DFT results

| Crystal | System | Theory | Remark | Result |
|---|---|---|---|---|
| adsorbed Al(CH3)2ClI → adsorbed Al(CH3)2Cl + adsorbed I on θ-CuAl2(101) with Al/Cu termination | - | harmonic transition-state theory on RPBE//rev-vdW-DF2 | - | log10 k_fwd (s⁻¹) at 200 °C 10.3; log10 k_fwd (s⁻¹) at 300 °C 10.8; log10 k_fwd (s⁻¹) at 400 °C 11.1; log10 of the reverse reaction rate per site in s⁻¹ at unit coverages and 300 °C 7.1 |
| the reaction MoCl5* → MoCl4* + Cl* on Si-terminated tetragonal MoSi2(112) precovered with 3.2 N(CH3)2 per nm² | 1.24 nm² cell | harmonic transition-state theory on r2SCAN+rVV10//rev-vdW-DF2 | the same calculation in rev-vdW-DF2 missed its lab check on clean surfaces' barriers; may be too fast, as any rise to the separated fragments isn't counted | log10 k_fwd (s⁻¹) at 200 °C 6.5; log10 k_fwd (s⁻¹) at 300 °C 7.6; log10 k_fwd (s⁻¹) at 400 °C 8.4; log10 of the reactive sticking probability at 300 °C, assuming no blocking by the layer 0.0 |
| the reaction Ru(CH2CHCH2)2(cod)* → Ru(CH2CHCH2)(cod)* + CH2CHCH2* on Ru(0001) precovered with 7.5 O per nm² | 1.59 nm² cell, cod: 1,5-cyclooctadiene | harmonic transition-state theory on optB88-vdW//rev-vdW-DF2 | the same calculation in rev-vdW-DF2 missed its lab check on clean surfaces' barriers; the saddle is mainly another motion than the bond's breaking; may be too fast, as any rise to the separated fragments isn't counted | log10 k_fwd (s⁻¹) at 200 °C 1.5; log10 k_fwd (s⁻¹) at 300 °C 3.6; log10 k_fwd (s⁻¹) at 400 °C 5.0 |
| reaction Pt(MeCp)(CH3)2* → Pt(CH3)2* + (MeCp)* on Pt(111) | - | harmonic transition-state theory on rev-vdW-DF2 | this method missed its lab check on barriers; an adsorbate's ring lies on the surface, and has nearly left its metal | log10 k_fwd (s⁻¹) at 200 °C 10.3; log10 k_fwd (s⁻¹) at 300 °C 10.9; log10 k_fwd (s⁻¹) at 400 °C 11.3 |
| the reaction AlH(CH3)2* → AlH(CH3)* + CH3* on Al/Ni-terminated NiAl(110) precovered with 1.2 iPr-amd per nm² | 1.64 nm² cell, iPr-amd: N,N'-diisopropylacetamidinate | harmonic transition-state theory on r2SCAN+rVV10//rev-vdW-DF2 | the same calculation in rev-vdW-DF2 missed its lab check on clean surfaces' barriers | log10 k_fwd (s⁻¹) at 200 °C 8.0; log10 k_fwd (s⁻¹) at 300 °C 8.7; log10 k_fwd (s⁻¹) at 400 °C 9.2; log10 of the reverse reaction rate per site in s⁻¹ at unit coverages and 300 °C 9.9; log10 of the reactive sticking probability at 300 °C, assuming no blocking by the layer 0.0 |
| the reaction Al(CH3)I* → AlI* + CH3* on Al-terminated D023-ZrAl3(110) | - | harmonic transition-state theory on optB88-vdW//rev-vdW-DF2 | the same calculation in rev-vdW-DF2 missed its lab check on barriers | log10 k_fwd (s⁻¹) at 200 °C 7.9; log10 k_fwd (s⁻¹) at 300 °C 8.7; log10 k_fwd (s⁻¹) at 400 °C 9.2; log10 of the reverse reaction rate per site in s⁻¹ at unit coverages and 300 °C 11.7 |
| elementary step *H2O2 → *OOH + *H on Rh(111) in the presence of 1.9 adsorbed MeCp per nm² | supercell area of 1.57 nm² | harmonic transition-state theory on RPBE//rev-vdW-DF2 | - | log10 k_fwd (s⁻¹) at 200 °C 8.2; log10 k_fwd (s⁻¹) at 300 °C 9.0; log10 k_fwd (s⁻¹) at 400 °C 9.6 |
| the reaction Co(Me-amd)2* → Co(CH3NC(CH2)NCH3)(Me-amd)* + H* on Si-terminated CoSi2(111) precovered with 6.1 Co per nm² | 1.49 nm² cell, Me-amd: N,N'-dimethylacetamidinate | harmonic transition-state theory on RPBE//rev-vdW-DF2 | the program warned about an electronic state; may be too fast, as any rise to the separated fragments isn't counted | log10 k_fwd (s⁻¹) at 200 °C 5.6; log10 k_fwd (s⁻¹) at 300 °C 6.8; log10 k_fwd (s⁻¹) at 400 °C 7.6; log10 of the reaction probability per incident gas molecule at 300 °C -6.9 |